In$_5$Ga$_2$P$_4$As$_3$ in No. 8, oxygen substituting for phosphorus (site 3 of 4), on 1 of 12 sublattice sites / r2SCAN meta-GGA (remark: doubtful: the moment doesn't fit the electron count, so bands are partly filled on this k-mesh) / total magnetization of the cell 0.775 μ_B / maximum site-projected spin moment 0.046 μ_B
VTiTaO6 in P42nm, neutral V-on-Ti antisite, 36-atom cell / HSE06 hybrid DFT / total magnetization of the cell 9 μ_B / maximum site-projected spin moment 1.636 μ_B
barium bismuth oxide Ba$_5$Bi$_2$O$_2$ in No. 123, tin substituting for bismuth (12-fold site), on 1 of 8 sublattice sites / rev-vdW-DF2 (remark: doubtful) / total magnetization of the cell 0.003 μ_B / maximum site-projected spin moment 0.000 μ_B
KSb$_4$F$_{13}$ in No. 82, neutral fluorine vacancy (site 3 of 4), cell size N$_{atoms}$ = 36 / DFT (PBEsol) / total magnetization of the cell 1 μ_B / maximum site-projected spin moment 0.144 μ_B